Computed values

Task: estimate the rev-vdW-DF2 result for the reaction HfCpCl3* + Si* → HfCpCl2* + SiCl* on Si-terminated HfSi(210) (axes b < c < a) (remark: this method puts whole depositions too far uphill).
Answer: ΔE_rxn (species adsorbed separately) 0.15 eV

Task: estimate the BEEF-vdW on rev-vdW-DF2 geometries result for an ordered monolayer of the amine C18H39N (R-NH2 → RNH2*, R = octadecyl) on bare (101̄0) surface of AlN (2.59 molecules per square nanometre, with 2 in the computational cell) (remark: this kind of calculation missed its lab check; such changes were mostly too negative; protons moved, so the layer isn't quite the equation's product).
Answer: change in work function after coating, taken as the vacuum-level step with band bending neglected -0.83 eV